First-principles data

- Cu9Mg8Fe3Sb4O27 (P-62m): r²SCAN+U net magnetization after relaxing the spin orientations 0.00 T, ΔE = E(FM) − E(lowest order, noncollinear included) 329 meV per magnetic atom
- TiNi (Pnma): DFT (r2SCAN) total magnetic moment per atom 0.00 μB/atom
- tetragonal LaTmMn2C2 (P-4m2, no. 115): DFT (r2SCAN) formation energy -0.29 eV atom⁻¹
- NiHf2O6 (P2/c): r²SCAN+U magnetisation μ0M 0.00 T
- monoclinic VNi2Sn2 (P21/c, no. 14): DFT (r2SCAN) ρ 8.34 g cm⁻³, E_compound − E_competing phases 72 meV/atom, cohesive energy Ec 4.20 eV atom⁻¹, density of states at the Fermi level 0.49 per eV per atom
- ZrTiO2 (P-6): DFT (r2SCAN) total magnetic moment per atom 0.00 μB/atom
- orthorhombic ZrRu2O6 (Pmn21, no. 31): DFT (r2SCAN) formation energy -1.99 eV atom⁻¹
- orthorhombic Mn2Ir (Cmcm, no. 63), (131) slab: DFT (r2SCAN) electron work function 4.73 eV
- Co3NiCu6 (R3m): DFT (r2SCAN) (remark: the magnetic order is undecided) maximum local magnetic moment 1.98 μ_B, magnetisation μ0M 0.00 T, magnitude of the spin polarisation of the Fermi-level density of states 0.00 %, energetic preference for ferromagnetism over the lowest-lying alternative ordering -1 meV per magnetic atom
- HfN (P63/mmc): DFT (r2SCAN) shear modulus μ 190 GPa, Young's modulus E 463 GPa; vs expt.: HfN (cubic, Fm-3m): shear modulus 202 GPa; HfN (fcc, Fm-3m): Young's modulus 530 GPa
- Ni3Si2 (P21/m): DFT (r2SCAN) formation energy -0.48 eV atom⁻¹; vs expt.: Ni3Si2 (orthorhombic, Cmc21): formation enthalpy -224 kJ/mol (298 K)
- Cs3MnI6 (P21/c): r²SCAN+U+rVV10 shear modulus μ 6 GPa, Young's modulus E 14 GPa
- Sr3Mo2Al3 (Cmcm): PET-OMat, harmonic, on a structure that the potential relaxed and DFT didn't wavenumber of the lowest-lying q = 0 optical phonon computed with an ML potential (negative for an unstable mode) 6 cm^-1, highest zone-centre mode wavenumber from an ML force field neglecting LO/TO splitting 356 cm^-1, lowest phonon frequency at cell-doubling wavevectors from a machine-learning potential (negative if imaginary) 2 cm^-1, largest imaginary phonon frequency from a machine-learning potential (given as negative, 0 if none) 0 cm^-1, phonon ω_max (MLIP) 361 cm^-1, average phonon frequency from a machine-learning interatomic potential 165 cm^-1
- ThMn2Al2 (I4/mmm): DFT (r2SCAN) shear modulus μ 49 GPa, Young's modulus E 124 GPa
- cubic Sm2MgS4 (Fd-3m, no. 227): DFT (r2SCAN) formation energy -2.14 eV atom⁻¹
- Cr6PdGa4 (Cmc21), (111) surface: DFT (r2SCAN) surface energy 1.58 J m-2
- rhombohedral Co13O16 (R-3m, no. 166): r²SCAN+U total magnetic moment per atom 0.31 μB/atom
- Na2IrO4 (Pbca), (001) surface: DFT (r2SCAN) electron work function 3.98 eV
- triclinic Cu8In6RhSnO16 (P-1, no. 2): PBEsol+DMFT at 600 K relative DMFT spectral weight of the magnetic ions at the poorer gap edge (taken as 0 for no gap or a gap set by a wide band) 0.00 %
- tetragonal Sc3PdH4 (P4/mmm, no. 123): DFT (r2SCAN) formation energy -0.78 eV atom⁻¹
- monoclinic YIrO4 (P21/c, no. 14): DFT (r2SCAN) maximum local magnetic moment 0.71 μ_B, magnetisation μ0M 0.00 T, energetic preference for ferromagnetism over the lowest-lying alternative ordering -41.3 meV per magnetic atom
- ilmenite-type MgGeO3 (R-3): DFT (r2SCAN) ρ 4.96 g cm⁻³, E_compound − E_competing phases 9 meV/atom, cohesive energy Ec 5.16 eV atom⁻¹; vs expt.: density 4.97 g/cm³ (ilmenite)
- trigonal Nb4Ge3 (P-31m, no. 162): DFT (r2SCAN) ρ 8.41 g cm⁻³, E_compound − E_competing phases 26 meV/atom, cohesive energy Ec 5.83 eV atom⁻¹, density of states at the Fermi level 0.37 per eV per atom
- monoclinic Ta2S5 (C2/m, no. 12): hybrid DFT (HSE06) theoretical E_gap 0.99 eV